First-principles data

Calculations on AB-type thermal ALD of Mo on Mo(110) (A = MoHCp(CO)3, B = N₂H₄) (doses: 10 Pa for 2 s then 100 Pa for 10 s, with 5 s purges) with a mean-field microkinetic model on rev-vdW-DF2 (worse than guessing on published processes) (remark: this model missed its lab check; the model has no sink for the precursor's carbon, so any that stays limits growth; saturation is unsure, as dense layers rebuild the surface; self-limited growth, with solid C favoured) yield a net Mo deposition per ALD cycle at 400 °C of 1.1 atoms/nm².